Within r2SCAN-L, W substituting for Pt in NiAs-type PtSn (space group P63/mmc) (1 in 16) is found to have a DOS near E_F (about ±0.4 eV) of 0.414 states/eV per atom.
Zn_Pd in Sc2Pd2Ag (space group P4/mbm) (1 in 12) was studied in r²SCAN, where its DOS near E_F (about ±0.4 eV) equals 0.654 states/eV per atom.
Within r²SCAN, a neutral Ru-on-P antisite in Ru3P2 (space group P-3m1) (30-atom cell) is found to have a DOS near E_F (about ±0.4 eV) of 0.544 states/eV per atom.
Within r2SCAN+D3(BJ), Nb_V (next to 1 S and 5 Se) in ordered MoVS2.5Se1.5 (space group Pm) (1 in 4) is found to have a DOS near E_F (about ±0.4 eV) of 0.494 states/eV per atom.
A neutral Pt-on-Pd antisite (site 2 of 7) in PtPd14Bi (space group Amm2) (32-atom cell) was studied in rev-vdW-DF2, where its DOS near E_F (about ±0.4 eV) equals 1.517 states/eV per atom.
Within HSE06, Y substituting for Zr in Zr3Ta2Ge3 (space group P63/mcm) (1 in 12) is found to have a DOS near E_F (about ±0.4 eV) of 0.414 states/eV per atom.
Within HSE06, V_Cu⁰ (next to 4 Ag and 8 Cu) in IrAgCu6 (space group P4/mmm) (32-atom cell) is found to have a DOS near E_F (about ±0.4 eV) of 0.326 states/eV per atom.
Within r²SCAN, Zr6Mn7 (space group R-3m) is found to have a DOS near E_F (about ±0.4 eV) of 1.090 states/eV per atom, a G_H of 18.88 GPa, an isotropic Young's modulus in the Voigt–Reuss–Hill (VRH) scheme of 54.60 GPa, an elastic stiffness constant C11 of 207.4 GPa, an elastic stiffness constant C12 of 190.1 GPa and an elastic stiffness constant C13 of 117.5 GPa.